At the r2SCAN level, MgNb2O6 in C2/m shows a shortest Nb–X distance (X any atom) of 1.801 Å.